DFT results

## O vacancy whose neighbors include 2 N in place of 2 O, near the interface of a-HfO2 on a-SiO2, 0.3 Å from interface 1 on the amorphous HfO2 side
HISS results
remark: one site in one model; shallow levels aren't counted; involves a charge at which two N have bonded as N2 or its anion; the defect moves or rebonds away from this site; includes a wider rearrangement of the stack
preferred charge state for a Fermi level at the valence band top of amorphous HfO2: 6 e
stable charge q with the Fermi energy at the amorphous HfO2 conduction-band edge: -2 e

## extra O atom at an interstitial site near the amorphous HfO2/amorphous Al2O3 interface, 1.8 Å from interface 1 in a-HfO2, coordinated by 2 Al and 1 O in the +2 charge state and by 4 Al in the -2 charge state
HISS results
remark: one site in one model; shallow levels aren't counted; the defect moves or rebonds away from this site; its depth differs with its charge
preferred charge state for a Fermi level at the valence band top of amorphous HfO2: 2 e
stable charge q with the Fermi energy at the amorphous HfO2 conduction-band edge: -2 e